| compound | symmetry | case | functional | remark | result |
|---|---|---|---|---|---|
| RhSr2 | Fm-3m, cubic | - | WC | - | density of states within about 0.2 eV of the Fermi level 0.952 states/eV per atom; mean Fermi velocity 3.347 10⁵ m/s |
| Sr2CaSbBr3 | P4/mmm | neutral Ca-on-Sr antisite, 28-atom cell | DFT-HSE06 | - | computed widest gap near the Fermi level 2.259 eV; computed gap between filled and empty levels 2.259 eV |
| Ba2Ga4Pd3Sn | C222, orthorhombic | strontium at the barium position, 1 of 6 replaced | DFT-r2SCAN | - | substitution energy -0.15 eV |
| Br2PtSe2 | - | neutral selenium-on-bromine antisite defect in a sheet, 20 atoms/cell | HISS | doubtful | electron affinity 5.52 eV |
| Ni4Si | I4/m, tetragonal | zinc at the nickel position, 4.17% Zn substitution | DFT-r2SCAN | - | density of states within about 0.4 eV of the Fermi level 1.019 states/eV per atom |
| ordered Zr0.625Ti0.375N | P4/mmm, tetragonal | tungsten at the zirconium position (site 1 of 3), 20% W substitution | DFT-PBEsol | - | density of states within about 0.4 eV of the Fermi level 0.412 states/eV per atom |
| HfSe6SnZr | R3, rhombohedral | two-dimensional structure, layer count 1 | HSE06+D3 | - | computed smallest direct gap 1.402 eV |
| Ba5LiNb4O15 | R-3m, rhombohedral | nitrogen at the oxygen position (site 1 of 3), 1 of 15 replaced | DFT-r2SCAN | - | lattice constant a 5.816 Å; lattice constant c 35.77 Å; mean distance from the doped site to its 2 nearest neighbours 1.969 Å; change in volume per atom 0.499 % |